Calculated properties

formula, symmetry, theory, d_min(Ga–first shell) [Å], largest Ga–ligand distance in the first coordination shell [Å]
monoclinic ordered In0.5Ga2.5N2As, Cm, DFT (PBEsol), 1.932, 2.071